DFT results

Compound, Space group, System, Method, Remark, Result, measured
InAlO₃, Pm-3m, constrained to the YAlO₃ lattice, PBE, -, mean density of states in a window of roughly ±0.2 eV centred on EF 0.227 states/eV per atom, -
C49 HfSi2, Cmcm, -, r²SCAN, -, mean density of states in a window of roughly ±0.2 eV centred on EF 0.225 states/eV per atom, -
Pb2GeSn, P-6m2, -, PBE, -, mean density of states in a window of roughly ±0.2 eV centred on EF 0.488 states/eV per atom, -
ordered ZrS₀.₅Se₁.₅, P3m1, -, PBE, doubtful, mean density of states in a window of roughly ±0.2 eV centred on EF 0.201 states/eV per atom, -
Li₄NiPdAs₄, C2/m, "biaxial ε∥ = -0.5%, (001) plane", PBEsol, -, mean density of states in a window of roughly ±0.2 eV centred on EF 0.195 states/eV per atom; E(ε) − E(0) 0.387 meV per atom; mean in-plane stress σ∥ (positive = tensile) -0.600 GPa, -
SrAu₅, P6/mmm, "ε_[0001] = -0.75%, uniaxial", WC, -, mean density of states in a window of roughly ±0.2 eV centred on EF 0.367 states/eV per atom, -
TiCu, P6₃/mmc, -, PBE, -, mean density of states in a window of roughly ±0.2 eV centred on EF 1.105 states/eV per atom; ⟨vF⟩ 2.878 10⁵ m/s, -
dyscrasite (Ag₃Sb), Pmm2, "[001] axis strained by +2%, remaining dimensions unchanged", PBEsol, -, mean density of states in a window of roughly ±0.2 eV centred on EF 0.284 states/eV per atom; ⟨vF⟩ 9.362 10⁵ m/s; E(ε) − E(0) 2.746 meV per atom; uniaxial stress (tension positive) 2.310 GPa, -
RhCoAl2, P4/mmm, -, PBEsol, -, mean density of states in a window of roughly ±0.2 eV centred on EF 0.395 states/eV per atom; ⟨vF⟩ 3.301 10⁵ m/s; spin polarization ratio near the Fermi energy 14.70 %; maximum site-projected spin moment 0.172 μB, -
half-Heusler TiNiSb, -, -, LAK, -, mean density of states in a window of roughly ±0.2 eV centred on EF 0.919 states/eV per atom; ⟨vF⟩ 2.809 10⁵ m/s, -
PbI₄, P-43m, -, rev-vdW-DF2, -, mean density of states in a window of roughly ±0.2 eV centred on EF 0.996 states/eV per atom, -
AuMn, Pm-3m, constrained to the VMn lattice, r²SCAN, -, mean density of states in a window of roughly ±0.2 eV centred on EF 0.574 states/eV per atom; ⟨vF⟩ 6.505 10⁵ m/s; spin polarization ratio near the Fermi energy -55.39 %; maximum site-projected spin moment 3.538 μB, "unstrained AuMn (phase not stated): ordered moment = 4.6 μB (for Mn, neutron diffraction)"
Y₂AuAlSe₅, P3m1, -, LDA, -, mean density of states in a window of roughly ±0.2 eV centred on EF 0.144 states/eV per atom, -
ScSn₃Si₄, Pm-3m, "under biaxial strain of +1.5% in the (001) plane, other dimensions fixed", PW91, -, mean density of states in a window of roughly ±0.2 eV centred on EF 0.625 states/eV per atom, -
PbHgAsBr, R3m, on the lattice of CdHgAsBr, PBEsol, -, mean density of states in a window of roughly ±0.2 eV centred on EF 0.313 states/eV per atom; ⟨vF⟩ 3.081 10⁵ m/s, -
Sr2MnFeO6, P4/mmm, -0.8% biaxial strain in the (100) plane, PBEsol, -, mean density of states in a window of roughly ±0.2 eV centred on EF 0.313 states/eV per atom; spin polarization ratio near the Fermi energy 29.13 %; maximum site-projected spin moment 2.783 μB; E(ε) − E(0) 1.761 meV per atom; mean in-plane stress σ∥ (positive = tensile) -2.884 GPa, -